## YAlO3, (11-20) film, about 8 Å thick (on the ordered crystal's own axes), with S for the outermost O
HSE06@PBE results
ionization potential: 8.23 eV

## In2GaPAs2 (space group Imm2), (010) surface, 6.2 Å film
PBEsol results
ionization potential: 4.88 eV